First-principles data

thermal ALD of Al3Ti on Al-terminated Al3Ti(110) from Ti(N(CH3)2)2Cl2, then Al(CH3)3, doses: 10 Pa for 2 s then 100 Pa for 10 s, with 5 s purges / a mean-field microkinetic model on optB88-vdW//rev-vdW-DF2 (worse than guessing on published processes) (remark: this model missed its lab check; growth from the precursor alone may be false; the model has no sink for the precursor's carbon, so any that stays limits growth; saturation is unsure, as dense layers rebuild the surface; no growth of Al3Ti, with solid TiC favoured; that may be false, as this functional puts deposition too far uphill) / net Al GPC at 100 °C 0.00 atoms/nm² / net Ti GPC at 100 °C 0.00 atoms/nm² / net Al GPC at 200 °C 0.00 atoms/nm² / net Ti GPC at 200 °C 0.00 atoms/nm²
thermally activated (plasma-free) ALD of RhAl on RhAl(110) exposing both Al and Rh, exposures in the order RhF$_{6}$, Al(CH$_{3}$)$_{3}$, H$_{2}$, doses: 10 Pa for 2 s then 100 Pa for 10 s then 100 Pa for 10 s, with 5 s purges / a mean-field microkinetic model on rev-vdW-DF2 (worse than guessing on published processes) (remark: this model missed its lab check; saturation is unsure, as dense layers rebuild the surface; by-products leave only because the model's crowding weakens their binding; self-limited growth, off the film's composition; the outcome rests on a by-product's vapour pressure, which is very unsure; the cycles swing, perhaps falsely, and their mean is taken) / net Al GPC at 100 °C 0.00 atoms/nm² / net Rh GPC at 100 °C 1.9 atoms/nm²
thermal ALD of NiAl on Al/Ni-terminated NiAl(110) from Ni(CH2CHCH2)Cp, then AlH(CH3)2, doses: 10 Pa for 2 s then 100 Pa for 10 s, with 5 s purges / a mean-field microkinetic model on rev-vdW-DF2 (worse than guessing on published processes) (remark: this model missed its lab check; the model has no sink for the precursor's carbon, so any that stays limits growth; saturation is unsure, as dense layers rebuild the surface; no growth of NiAl, with solid C favoured; that may be false, as this functional puts deposition too far uphill; not yet steady) / net Al GPC at 100 °C 0.00 atoms/nm² / net Ni GPC at 100 °C 0.00 atoms/nm² / net Al GPC at 200 °C 0.00 atoms/nm² / net Ni GPC at 200 °C 0.00 atoms/nm²
thermal ALD of IrAl on Al/Ir-terminated IrAl(110) from Ir(EtCp)(cod), then Al(N(CH3)2)3, then H2, doses: 10 Pa for 2 s then 100 Pa for 10 s then 100 Pa for 10 s, with 5 s purges, cod: 1,5-cyclooctadiene / a mean-field microkinetic model on optB88-vdW//rev-vdW-DF2 (worse than guessing on published processes) (remark: this model missed its lab check; the model has no sink for the precursor's carbon, so any that stays limits growth; no growth of IrAl, with solid AlN favoured; that may be false, as this functional puts deposition too far uphill) / net Al GPC at 100 °C 0.00 atoms/nm² / net Ir GPC at 100 °C 0.00 atoms/nm²
thermal ALD of TiAl on Al-terminated γ-TiAl(110) from Ti(N(CH3)2)2Cl2, then Al(CH3CH(CH2)CH3)3, doses: 10 Pa for 2 s then 100 Pa for 10 s, with 5 s purges / a mean-field microkinetic model on rev-vdW-DF2 (worse than guessing on published processes) (remark: this model missed its lab check; growth from the precursor alone may be false; the model has no sink for the precursor's carbon, so any that stays limits growth; saturation is unsure, as dense layers rebuild the surface; no growth of TiAl, with solid TiC favoured; that may be false, as this functional puts deposition too far uphill) / net Al GPC at 100 °C 0.00 atoms/nm² / net Ti GPC at 100 °C 0.00 atoms/nm²
thermal ALD of RuAl on Al-terminated RuAl(100) from Ru(EtCp)2, then AlCl3, then H2, doses: 10 Pa for 2 s then 100 Pa for 10 s then 100 Pa for 10 s, with 5 s purges / a mean-field microkinetic model on RPBE//rev-vdW-DF2 (worse than guessing on published processes) (remark: this model missed its lab check; depends on steps whose barriers are unknown; the model has no sink for the precursor's carbon, so any that stays limits growth; no growth of RuAl; that may be false, as this functional puts deposition too far uphill) / net Al GPC at 100 °C 0.00 atoms/nm² / net Ru GPC at 100 °C 0.00 atoms/nm² / net Al GPC at 200 °C 0.00 atoms/nm² / net Ru GPC at 200 °C 0.00 atoms/nm² / net Al GPC at 300 °C 0.00 atoms/nm² / net Ru GPC at 300 °C 0.00 atoms/nm²
Al$_{3}$Sc deposition by thermal ALD with successive Sc(C5H7O2)3, Al(CH$_{3}$)$_{3}$ and H$_{2}$ exposures on Al$_{3}$Sc(111) (mixed Al/Sc termination), doses: 10 Pa for 2 s then 100 Pa for 10 s then 100 Pa for 10 s, with 5 s purges, acac: acetylacetonate / a mean-field microkinetic model on rev-vdW-DF2 (worse than guessing on published processes) (remark: this model missed its lab check; the model has no sink for the precursor's carbon, so any that stays limits growth; saturation is unsure, as dense layers rebuild the surface; no growth of Al3Sc, with solid C favoured; that may be false, as this functional puts deposition too far uphill; not yet steady) / net Al GPC at 200 °C 0.038 atoms/nm² / net Sc GPC at 200 °C 0.00 atoms/nm² / net Al GPC at 300 °C 0.49 atoms/nm² / net Sc GPC at 300 °C 0.0083 atoms/nm²
thermal ALD of CoAl on Al/Co-terminated CoAl(110) from CoCp(CO)2, then Al(CH3CH(CH2)CH3)3, doses: 10 Pa for 2 s then 100 Pa for 10 s, with 5 s purges / a mean-field microkinetic model on rev-vdW-DF2 (worse than guessing on published processes) (remark: this model missed its lab check; the model has no sink for the precursor's carbon, so any that stays limits growth; no growth of CoAl, with solid C favoured; that may be false, as this functional puts deposition too far uphill) / net Al GPC at 100 °C 0.00 atoms/nm² / net Co GPC at 100 °C 0.00 atoms/nm² / net Al GPC at 200 °C 0.00 atoms/nm² / net Co GPC at 200 °C 0.00 atoms/nm² / net Al GPC at 300 °C 0.00 atoms/nm² / net Co GPC at 300 °C 0.00 atoms/nm²
thermal ALD of CuAl2 on Al-terminated θ-CuAl2(001) from [Cu(iPr-amd)]2, then AlI3, then H2, doses: 10 Pa for 2 s then 100 Pa for 10 s then 100 Pa for 10 s, with 5 s purges, iPr-amd: N,N'-diisopropylacetamidinate / a mean-field microkinetic model on rev-vdW-DF2 (worse than guessing on published processes) (remark: this model missed its lab check; the precursor already loosens a ligand as it lands; the model has no sink for the precursor's carbon, so any that stays limits growth; saturation is unsure, as dense layers rebuild the surface; no growth of CuAl2, with solid AlN favoured; that may be false, as this functional puts deposition too far uphill; not yet steady) / net Al GPC at 100 °C -0.0096 atoms/nm² / net Cu GPC at 100 °C 0.00 atoms/nm² / net Al GPC at 300 °C -0.0098 atoms/nm² / net Cu GPC at 300 °C 0.016 atoms/nm²
thermal ALD of Al$_{3}$Ta on Al-terminated Al$_{3}$Ta(110) using TaF$_{5}$ and then AlH(CH$_{3}$)$_{2}$, doses: 10 Pa for 2 s then 100 Pa for 10 s, with 5 s purges / a mean-field microkinetic model on RPBE//rev-vdW-DF2 (worse than guessing on published processes) (remark: this model missed its lab check; growth; the amount may depend on the film's assumed reach; the co-reactant alone keeps depositing its own metal; the outcome rests on a by-product's vapour pressure, which is very unsure) / net Al GPC at 200 °C 11 atoms/nm² / net Ta GPC at 200 °C 3.9 atoms/nm²